Computed values

Calculations on Cs6I2Br3 (C2/m) with r²SCAN+rVV10 yield an average Bader volume of Cs of 46.7 Å^3, an average Bader volume of I of 64.5 Å^3 and an average Bader volume of Br of 50.2 Å^3.
With DFT (r2SCAN), we obtain for NdAuIn (P-62m) an average imaginary part of the interband relative permittivity (800–2500 nm) of 32.